Simulation summary

When V5S6 [P-31c] is calculated with r2SCAN (remark: without LO-TO splitting), the highest optical phonon frequency at Γ is 361 cm-1. We ran r2SCAN on Zr2ON2 [P1] (remark: without LO-TO splitting) and found that its highest optical phonon frequency at Γ is 764 cm-1. When C6H16I4N2Pb [P21/c] is calculated with r2SCAN+rVV10 (remark: has imaginary modes; without LO-TO splitting), the highest optical phonon frequency at Γ is 3255 cm-1. When LiNb3O8 [C2/c] is calculated with r2SCAN (remark: without LO-TO splitting), the highest optical phonon frequency at Γ is 891 cm-1. When KYSnBr6 [P-31c] is calculated with r2SCAN+rVV10 (remark: has imaginary modes; without LO-TO splitting), the highest optical phonon frequency at Γ is 215 cm-1. When SnSe2 [Ibam] is calculated with r2SCAN+rVV10 (remark: without LO-TO splitting), the highest optical phonon frequency at Γ is 275 cm-1. We ran r2SCAN on thorite (ThSiO4) (remark: without LO-TO splitting) and found that its highest optical phonon frequency at Γ is 921 cm-1. When AgYSrTe3 [Pnma] is calculated with r2SCAN+rVV10 (remark: without LO-TO splitting), the highest optical phonon frequency at Γ is 193 cm-1. We ran r2SCAN+U on CuNi2(PO4)2 [P-1] (remark: without LO-TO splitting) and found that its highest optical phonon frequency at Γ is 1106 cm-1. When cubic perovskite MgAgF3 is calculated with r2SCAN (remark: has imaginary modes; without LO-TO splitting), the highest optical phonon frequency at Γ is 542 cm-1. When FeAsS [P21/c] is calculated with r2SCAN (remark: without LO-TO splitting), the highest optical phonon frequency at Γ is 452 cm-1. We ran r2SCAN on HfInCuS4 [Imma] (remark: without LO-TO splitting) and found that its highest optical phonon frequency at Γ is 369 cm-1. When NiTlCsF6 [Imma] is calculated with r2SCAN+U (remark: has imaginary modes; without LO-TO splitting), the highest optical phonon frequency at Γ is 542 cm-1. When Ti2S [Pnnm] is calculated with r2SCAN (remark: without LO-TO splitting), the highest optical phonon frequency at Γ is 405 cm-1. We ran r2SCAN+rVV10 on HgAg2SiTeSe3 [Cm] (remark: without LO-TO splitting) and found that its highest optical phonon frequency at Γ is 414 cm-1. When InBa2SbP [P21/m] is calculated with r2SCAN+rVV10 (remark: has imaginary modes; without LO-TO splitting), the highest optical phonon frequency at Γ is 328 cm-1. When MnCoAsO6 [C2/c] is calculated with r2SCAN+U (remark: without LO-TO splitting), the highest optical phonon frequency at Γ is 721 cm-1. We ran r2SCAN on Ga8O5(BO4)(BO3)3 [Cm] (remark: without LO-TO splitting) and found that its highest optical phonon frequency at Γ is 1380 cm-1. We ran r2SCAN on lithium niobate-type ZnGeO3 (remark: without LO-TO splitting) and found that its highest optical phonon frequency at Γ is 751 cm-1. When MgTeO4 [P21/c] is calculated with r2SCAN (remark: without LO-TO splitting), the highest optical phonon frequency at Γ is 786 cm-1. We ran r2SCAN on Sr4Al6MoO16 [I-4m2] (remark: has imaginary modes; without LO-TO splitting) and found that its highest optical phonon frequency at Γ is 984 cm-1. When 4H-Ba0.5Sr0.5MnO3 is calculated with r2SCAN+U (remark: without LO-TO splitting), the highest optical phonon frequency at Γ is 771 cm-1. We ran r2SCAN+rVV10 on TmBi [Fm-3m] (remark: without LO-TO splitting) and found that its highest optical phonon frequency at Γ is 119 cm-1. We ran r2SCAN on hexagonal HoO3H3 (remark: without LO-TO splitting) and found that its highest optical phonon frequency at Γ is 3798 cm-1.